Calculated properties

With r2SCAN, we obtain for the (100) In(TeO₃)F surface (space group P2₁/m) a specific surface energy of 0.4 J/m^2.